Calculated properties

At the DFT (r2SCAN) level, Ta4RhPt3 [C2/m] shows an ε2^inter(3 eV) of 15 and an ε2^inter(5 eV) of 11.
According to DFT (r2SCAN), Ga4Sc [Imma] has an ε2^inter(0.5 eV) of 117, an ε2^inter(0.75 eV) of 86, an ε2^inter(1 eV) of 63, an ε2^inter(1.25 eV) of 66, an ε2^inter(1.5 eV) of 60 and an ε2^inter(2 eV) of 38.